[DFT (r2SCAN)] LaYRuPd (F-43m), (110) surface, 4.9 Å film: mean nearest-neighbor separation = 2.658 angstrom, film thickness t from the outermost nuclear positions = 2.926 angstrom, shortest interatomic distance = 2.498 angstrom
[DFT (PBEsol)] CaIrSn, (100) film, about 11 Å thick (on the ordered crystal's own axes), with Sr for the outermost Ca: mean nearest-neighbor separation = 2.729 angstrom, geometric thickness (center to center of the outermost atoms) = 9.696 angstrom, distance from a substituted site to the nearest host atom in the film = 3.049 angstrom
[DFT (r2SCAN)] Sr4O3F2 (No. 12), (010) surface plane, t_film = 3.6 Å: mean nearest-neighbor separation = 2.281 angstrom, film thickness t from the outermost nuclear positions = 2.105 angstrom, shortest interatomic distance = 2.216 angstrom
[hybrid DFT (HSE06)] Al2NP (Pmc21), (110) surface, 6.0 Å film: mean nearest-neighbor separation = 1.928 angstrom, film thickness t from the outermost nuclear positions = 4.939 angstrom, shortest interatomic distance = 1.777 angstrom